Simulation summary

crystal, symmetry, system, theory, remark, result
phosphorus-doped oxide (PSG) with 1 P per 8 Si (Si32P4O74 cell), -, "reaction P=O + H2 → P(H)-OH of one molecule with one P=O bond, at one 1.45 Å bond chosen for a low-energy saddle point, where the P under attack has 4 O neighbours and the O of the double bond has 1 P", r2SCAN+rVV10, this method missed its lab check on reaction energies; the glass is a bond-switching model, G(products) − G(reactants) at 25 °C with each gas at 1 bar 1.15 eV; G(products) − G(reactants) at 400 °C with each gas at 1 bar 1.66 eV; G(products) − G(reactants) at 900 °C with each gas at 1 bar 2.35 eV
elemental ruthenium (Ru), P63/mmc, "brittle cleavage along a (0001) sheet of Cu solutes occupying Ru lattice sites, 7.9 Cu atoms/nm² (1 per 2 primitive surface cells), charge-neutral supercell, cleaved between atomic layers 2.13 Å apart", r²SCAN, not checked against measurements; r2SCAN probably overstates the clean faces' magnetism, relaxed work of separation W_sep (both surfaces combined) 4.77 J/m^2
GaAl3P4, P-43m, "aluminum-site vanadium, atomically ordered alloy", DD-RSH-CAM, this method missed its lab check on levels, emission bandwidth at 300 K for hole capture by a center of charge -1 0.28 eV
monoclinic ZrO2, P21/c, "Cl on O's site next to Y on Zr's site, charge +1, spin 1/2, on the O site with 3 Zr at a mean 2.09 Å, about C1 symmetry", PBEsol on HSE06 geometries, this charge is never the stable one, total spin-up minus spin-down population of the Cl atoms 0.17 electrons; total spin-up minus spin-down population of the O atoms 0.84 electrons; total spin-up minus spin-down population of the Y atoms 0.00 electrons; total spin-up minus spin-down population of the Zr atoms -0.01 electrons
(110) NiF2 surface, -, "reaction Ni* + 2 F* + H(Me2amd)(g) → Ni vacancy + NiF(Me2amd)(g) + HF(g) (Me2amd = N,N'-dimethylacetamidinate) at a top Ni atom (originally bonded to 5 F), 1.20 nm² surface cell", HSE06-D3(BJ)//r2SCAN+rVV10, r2SCAN+rVV10 missed its lab check on which materials etch, "overall reaction energy, normalised to the number of atoms removed 4.73 eV"
"InMe3 adsorbed on AlN(10-10), with one F on each top Al and one H on each top N", -, associative (non-dissociative) adsorption at 1.08 nm⁻², ωB97M-V//r2SCAN+rVV10, not checked against measurements, "adsorption energy, defined as E(adsorbate/surface) − E(surface) − E(free adsorbate) -0.81 eV"
"MoO2Br2* → MoO2Br* + Br* on Mo3Si(110), Si-terminated, 7.4 CH3 nm⁻² precoverage", -, surface cell area 1.35 nm², harmonic transition-state theory on rev-vdW-DF2, "this method missed its lab check on clean surfaces' barriers; the layer has a lower arrangement that the search missed; the surface itself rearranges; the layer rearranges into a higher form than its reference, and a lower one may exist; may be too fast, as any rise to the separated fragments isn't counted", "base-10 logarithm of the reaction probability per incident gas molecule at 300 °C, if not blocked by the layer -9.2"
MgAl2O4 glass, -, "one Ar atom, at one cell's bottleneck, in a ring of 4 Al, 1 Mg and 5 O atoms, centred 1.29 Å from the nearest atom of the undisturbed glass, closest contact Ar to Al 2.23 Å", PBE0-D3(BJ) on r2SCAN+rVV10 geometries, not checked against measurements; a learned potential made the glass; bonds of the glass change; a lower path may be missing, "activation energy for permeation, from the gas phase to the top of the easiest path through the glass 5.29 eV; diffusion activation energy E_D (maximum along the most favourable pathway through the glass, measured from the most stable site) 3.51 eV"